Calculated properties

Q: What does r2SCAN meta-GGA give for 4H-SiC (P63mc) doped with 7.6×10²⁰ cm⁻³ N (1.56% of the Si sublattice) (ordered array of neutral impurities on quasi-cubic (k) sites, 4 nearest-neighbor C, pure host's r2SCAN lattice, local symmetry C1h, spin-orbit coupling neglected) (remark: not checked against measurements)?
A: The computed band gap of the pristine host is 2.605 eV.

Q: What does r2SCAN+rVV10 give for TiCl4/AlN(0001) with OH and H2O on the top-layer Al atoms in a 3:1 ratio (not dissociated, surface concentration 1.00E14 cm-2) (remark: not checked against measurements; the slab has an unscreened polarization field; the surface is metastable, as it has a lower form; a bond of the surface opens)?
A: The Ead (negative values indicate attraction to the surface) is -0.50 eV.

Task: estimate the HSE06 hybrid DFT result for an O vacancy near the interface of monoclinic HfO2(001) on amorphous SiO2 (0.8 Å into the monoclinic HfO2 from interface 2, at a site bonded to 2 Hf, Fermi level at the VBM of monoclinic HfO2, against O2 molecules) (remark: one site in one model; a lower electronic state wasn't relaxed; not checked against measurements).
Answer: E_form(q = -2) 17.73 eV

Task: estimate the PBE0-D3(BJ) on r2SCAN+rVV10 geometries result for the reaction Zr-O + H2O → Zr-OH + H-O of one molecule with one Zr-O bond in non-crystalline ZrSiO4 (one scissile bond of 2.09 Å selected for a low-lying transition state, with 5 O around the target Zr and 3 Zr around the leaving O, whose other bonds are at 98° and 149° to it) (remark: a learned potential made the glass).
Answer: computed electronic gap of the cell at k = 0 before the gas molecule enters 6.17 eV and computed band gap Eg of the simulation cell (Γ point, pre-reactive complex) 6.20 eV

Q: What does DFT (PBEsol) give for perovskite-phase SrHfO3 with 2 yttrium substituted for strontium and 1 strontium vacancy for every 8 formula units (most stable of the arrangements considered, mechanically free, symmetry Pm, pseudocubic a, b, c from shortest to longest) (remark: the same calculation in r2SCAN+rVV10 missed its lab check)?
A: The soft-mode frequency (E ∥ a) is 83 cm^-1, the soft-mode frequency (E ∥ b) is 199 cm^-1, the soft phonon frequency for polarization along c is 216 cm^-1, the fractional soft-mode contribution to ε_ion along a is 0.25, the proportion of the ionic dielectric response along b arising from the soft phonon is 0.26 and the relative contribution of the soft mode to the lattice dielectric constant along c is 0.12.

Q: What does r2SCAN+rVV10//rev-vdW-DF2 give for O* on Rh(111) with 6.0 pre-adsorbed CH3C* per nm² (A = 1.01 nm²) (remark: the same calculation in rev-vdW-DF2 missed its lab check on clean surfaces; the slab's lower magnetic state isn't used)?
A: The formation energy relative to H2O(g) and H2(g) is 0.43 eV and the change in adsorbate binding energy from the clean surface (positive = weakened, negative = strengthened) is 0.27 eV.

Q: What does optB88-vdW//rev-vdW-DF2 give for the bond-breaking step that turns adsorbed SiHI into adsorbed SiI plus hydrogen adatom on Co/Si-terminated CoSi(100) (remark: the same calculation in rev-vdW-DF2 missed its lab check; a bond is so stretched that an adsorbate may be little more than its pieces)?
A: The energy barrier for the surface reaction from the adsorbed initial state is 0.09 eV.

Q: What does r2SCAN+rVV10//rev-vdW-DF2 give for decomposition of adsorbed CH2OH to adsorbed CH2 and adsorbed OH on the Co(0001) surface (remark: the same calculation in rev-vdW-DF2 missed its lab check)?
A: The energy barrier for the surface reaction from the adsorbed initial state is 0.61 eV.

Q: What does HSE06 hybrid DFT give for a Li interstitial (Li_i) in t-HfO2 (remark: the carriers may be the host's own; a lower state may be missing; a further charge may be stable; this method missed its lab check)?
A: The single stable charge state of the dopant is 1 e.

Q: What does HSE06 hybrid DFT give for an O vacancy with added N near the interface of amorphous Al2O3 on bixbyite In2O3(001) (7.3 Å into the bixbyite In2O3 from interface 1) (remark: one site in one model; shallow levels aren't counted; includes a wider rearrangement of the stack)?
A: The most stable charge state for EF at the bixbyite In2O3 VBM is 3 e and the q_stable (EF = E_CBM of bixbyite In2O3) is -1 e.

Task: estimate the RPBE//rev-vdW-DF2 result for the reaction Al(EtCp)Cl2* → AlCl2* + (EtCp)* on Al/Co-terminated CoAl(110) (remark: the program warned about an electronic state).
Answer: energy barrier for the surface reaction from the adsorbed initial state 0.30 eV and saddle-point energy with respect to the gaseous reactant -0.81 eV

Q: What does PBEsol ΔSCF on r2SCAN geometries give for a Pt atom (bonded to 12 Pt at 2.73 to 2.85 Å; 4.5 Å into the electrode from the electrode's outer plane) in a stack of Pt(111)/amorphous SiO2/Pt(111) stack (remark: atoms' shifts narrowly missed their lab check; one small model of the interface; the stack has a lower, rebuilt form)?
A: The Pt 4f BE shift vs. the electrode-interior average is -0.01 eV, the initial-state Pt 4f binding-energy shift with respect to the average line position in the electrode interior is -0.01 eV and the final-state (screening) contribution to the Pt 4f binding-energy shift, referenced to the electrode-interior average is 0.00 eV.

Task: estimate the ωB97X-D3(BJ) result for gaseous TaCl4Br⁺ (doublet, cation of: bromotetrachlorotantalum).
Answer: largest Cl–Ta–Cl bond angle 123 degrees

Q: What does HSE06-D3(BJ)//r2SCAN+rVV10 give for the reaction Ge2H6(g) → GeH3* + GeH3* (dissociative adsorption) at the two atoms of one dimer (bare Ge and bare Ge) on otherwise H-covered Ge0.875Sn0.125(001)-2×1, strained to the lattice of Ge (−1.9%) (2.56 nm² cell) (remark: not checked against measurements; one random arrangement of the alloy)?
A: The energy of adsorption before reaction, with negative values for bound states is -0.74 eV and the ΔE_rxn from the separated reactants to the product is -2.23 eV.

Q: What does ωB97X-D3(BJ) give for gaseous Mg(OH)2 (name: dihydroxomagnesium)?
A: The zero-point energy is 0.638 eV, the lowest harmonic frequency is 57 cm^-1 and the highest harmonic frequency is 4084 cm^-1.

Q: What does HSE06 ΔSCF on r2SCAN+rVV10 geometries give for a Si atom (bonded to O and 3 C) of intact adsorbed SiMe3(OMe) on amorphous Al2O3 with a surface OH density of 7.2 nm⁻² (surface coverage 0.90 nm⁻²) (remark: not checked against measurements; one small patch, and a learned potential made the glass; the surface is metastable, as it has a lower form)?
A: The core-level Si 2p3/2 binding-energy shift (relative to Si bonded to O and 3 C in gaseous SiMe3(OMe)) is 0.51 eV.